Computed values

## intermetallic SrAg<sub>5</sub> (space group P6/mmm, #191), biaxial ε<sub>∥</sub> = -1.5%, (11-20) plane
hybrid DFT (HSE06) results
density of states within about 0.2 eV of the Fermi level: 0.329 states/eV per atom
energy relative to the unstrained cell: 3.558 meV/atom
mean in-plane stress, positive in tension: -1.537 GPa

## niobium iron cobalt silicide (NbFeCoSi) (space group F-43m, #216)
WC results
density of states within about 0.2 eV of the Fermi level: 0.324 states/eV per atom
mean Fermi velocity: 2.568 10⁵ m/s
spin polarisation near the Fermi level: 88.07 %
largest spin moment on one atom: 1.102 μB

## intermetallic Hf<sub>2</sub>V<sub>3</sub>Cu (space group R-3m, #166)
MS0 results
density of states within about 0.2 eV of the Fermi level: 1.068 states/eV per atom

## kotulskite (palladium monotelluride) (space group P6<sub>3</sub>/mmc, #194), uniaxial strain ε = +2.4% along [1-100]
v2-sregTM results
density of states within about 0.2 eV of the Fermi level: 0.523 states/eV per atom

## 1T-palladium diselenide
hybrid DFT (HSE06) results
density of states within about 0.2 eV of the Fermi level: 0.291 states/eV per atom
mean Fermi velocity: 5.045 10⁵ m/s

## ordered ScTe<sub>0.5</sub>S<sub>0.5</sub> (space group P6<sub>3</sub>/mmc, #194), biaxial ε<sub>∥</sub> = -3.6%, (0001) plane
DFT-PBEsol results
density of states within about 0.2 eV of the Fermi level: 0.267 states/eV per atom
energy relative to the unstrained cell: 25.00 meV/atom
mean in-plane stress, positive in tension: -5.674 GPa

## LaYAuGe (space group Amm2), on the lattice of LaYRhGe
optB86b-vdW results
density of states within about 0.2 eV of the Fermi level: 0.638 states/eV per atom
mean Fermi velocity: 3.402 10⁵ m/s

## Sn5Ge2Si3 (space group Imm2)
DFT-PBEsol results
density of states within about 0.2 eV of the Fermi level: 0.127 states/eV per atom
shear modulus (Hill average): 27.54 GPa
Young's modulus (Hill average): 71.02 GPa
Poisson's ratio (Hill average): 0.290
Vickers hardness (empirical estimate): 4.158 GPa
longitudinal speed of sound in a polycrystal: 4.320 km/s

## intermetallic Ag<sub>2</sub>Al<sub>5</sub> (space group C2/m, #12), at the lattice parameters of Co<sub>2</sub>Al<sub>5</sub>
rMS-RPBEl results
density of states within about 0.2 eV of the Fermi level: 0.303 states/eV per atom

## Cu3Au-type Cu<sub>3</sub>Pt, pressure: 3 GPa
DFT (LDA) results
density of states within about 0.2 eV of the Fermi level: 0.472 states/eV per atom

## lanthanum indium telluride (La<sub>2</sub>InTe) (space group Cmcm, #63)
hybrid DFT (HSE06) results
density of states within about 0.2 eV of the Fermi level: 0.513 states/eV per atom

## calcium lanthanum carbide (Ca<sub>2</sub>LaC<sub>2</sub>) (space group R-3m, #166), at the lattice parameters of Ca<sub>2</sub>LaN<sub>2</sub>
DFT (LDA) results
density of states within about 0.2 eV of the Fermi level: 1.302 states/eV per atom